First-principles data

In2TeSe (Cm), Cm order with 56% unlike pairs by LDA (remark: doubtful: it includes the strain energy of another functional's geometry) → energy relative to the Cm ordering with 48% unlike pairs -2.932 meV per atom